Calculated properties

Cu₂ZnSnSe₃Te in No. 8 / DFT-r2SCAN / softest optical mode frequency at q = 0 (negative if unstable): 56.65 cm-1